crystal & system & theory & remark & result \\
\hline
subsurface interstitial N under the Al-terminated RuAl(100) surface & 1.4 N atoms/nm², most stable site 2.15 to 4.3 Å deep & BEEF-vdW on rescaled rev-vdW-DF2 geometries & the same calculation in rev-vdW-DF2 missed its lab check on pure metals & E$_{abs}$ = E(host + N) − E(host) − [E(NH$_3$, gas) − 3/2 E(H$_2$, gas)] 1.57 eV; ΔE relative to on-surface N 1.26 eV \\
subsurface interstitial H under the ferromagnetic Co(0001) surface & H in its lowest-energy position at 2.15–4.3 Å depth, 2.1 atoms nm⁻² & BEEF-vdW on rescaled rev-vdW-DF2 geometries & the same calculation in rev-vdW-DF2 missed its lab check on pure metals & hydrogen absorption energy E$_{abs}$ referenced to gas-phase 1/2 H$_2$ (negative values are exothermic) 0.33 eV; ΔE relative to on-surface H 0.67 eV \\
interstitial O atom in the subsurface layers of the Al/Ni-terminated NiAl(110) slab & 1.4 × 10¹⁴ O atoms/cm², most stable position down to a depth of 2.15 Å & r2SCAN+rVV10 on rescaled rev-vdW-DF2 geometries & the same calculation in rev-vdW-DF2 missed its lab check on pure metals & O incorporation energy referenced to gaseous H$_2$O minus H$_2$ (negative means exothermic) 1.54 eV; ΔE relative to on-surface O 2.40 eV \\
subsurface interstitial S under the Al(111) surface & 2.0 S atoms/nm², most stable site up to 2.15 Å deep & r2SCAN+rVV10 on rescaled rev-vdW-DF2 geometries & the same calculation in rev-vdW-DF2 missed its lab check on pure metals; a host atom moved far off its site & S incorporation energy referenced to gaseous H$_2$S minus H$_2$ (negative means exothermic) 0.77 eV; ΔE relative to on-surface S 2.65 eV \\
interstitial H atom in the subsurface layers of the Co/Si-terminated CoSi(100) slab & H in its lowest-energy position at 2.15–4.3 Å depth, 1.3 atoms nm⁻² & RPBE on rescaled rev-vdW-DF2 geometries & the same calculation in rev-vdW-DF2 missed its lab check on pure metals; the clean slab may be magnetic & hydrogen absorption energy E$_{abs}$ referenced to gas-phase 1/2 H$_2$ (negative values are exothermic) 0.89 eV \\
atomic nitrogen incorporated interstitially just below the (100)-oriented Cu surface & N in its lowest-energy position at 2.15–4.3 Å depth, 1.7 atoms nm⁻² & rev-vdW-DF2 & this method missed its lab check on pure metals & E$_{abs}$ = E(host + N) − E(host) − [E(NH$_3$, gas) − 3/2 E(H$_2$, gas)] 2.66 eV; ΔE relative to on-surface N 1.33 eV \\
atomic nitrogen incorporated interstitially just below the (111)-oriented Ir surface & N in its lowest-energy position at 2.15–4.3 Å depth, 1.7 atoms nm⁻² & BEEF-vdW on rescaled rev-vdW-DF2 geometries & the same calculation in rev-vdW-DF2 missed its lab check on pure metals & E$_{abs}$ = E(host + N) − E(host) − [E(NH$_3$, gas) − 3/2 E(H$_2$, gas)] 3.75 eV; ΔE relative to on-surface N 3.02 eV \\
interstitial H atom in the subsurface layers of the Ni/Si-terminated NiSi(010) slab & axes b < a < c, 1.7 H atoms/nm², most stable site up to 2.15 Å deep & r2SCAN+rVV10 on rescaled rev-vdW-DF2 geometries & the same calculation in rev-vdW-DF2 missed its lab check on pure metals & hydrogen absorption energy E$_{abs}$ referenced to gas-phase 1/2 H$_2$ (negative values are exothermic) 0.78 eV; ΔE relative to on-surface H 1.29 eV \\
atomic hydrogen incorporated interstitially just below the (110)-oriented Nb surface & 1.6 × 10¹⁴ H atoms/cm², most stable position down to a depth of 2.15 Å & r2SCAN+rVV10 on rescaled rev-vdW-DF2 geometries & the same calculation in rev-vdW-DF2 missed its lab check on pure metals & hydrogen absorption energy E$_{abs}$ referenced to gas-phase 1/2 H$_2$ (negative values are exothermic) -0.35 eV; ΔE relative to on-surface H 0.70 eV \\
atomic sulfur incorporated interstitially just below the (0001)-oriented Ru surface & S in its lowest-energy position at 2.15–4.3 Å depth, 1.7 atoms nm⁻² & BEEF-vdW on rescaled rev-vdW-DF2 geometries & the same calculation in rev-vdW-DF2 missed its lab check on pure metals; metastable, as a structure with a displaced host atom lies lower & S incorporation energy referenced to gaseous H$_2$S minus H$_2$ (negative means exothermic) 3.93 eV; ΔE relative to on-surface S 6.35 eV \\
interstitial F atom in the subsurface layers of the Al/Ir-terminated IrAl(110) slab & 2.0 × 10¹⁴ F atoms/cm², most stable position down to a depth of 2.15 Å & rev-vdW-DF2 & this method missed its lab check on pure metals; a whole plane shifted sideways, so it may depend on the slab's size & ΔE$_{abs}$ = E(host + F) + ½ E(H$_2$, gas) − E(host) − E(HF, gas) 3.81 eV \\
Si-terminated NiSi$_2$(111) with subsurface interstitial N & 2.0 × 10¹⁴ N atoms/cm², most stable position down to a depth of 2.58 Å & BEEF-vdW on rescaled rev-vdW-DF2 geometries & the same calculation in rev-vdW-DF2 missed its lab check on pure metals; a whole plane shifted sideways, so it may depend on the slab's size & E$_{abs}$ = E(host + N) − E(host) − [E(NH$_3$, gas) − 3/2 E(H$_2$, gas)] 1.97 eV; ΔE relative to on-surface N 0.49 eV \\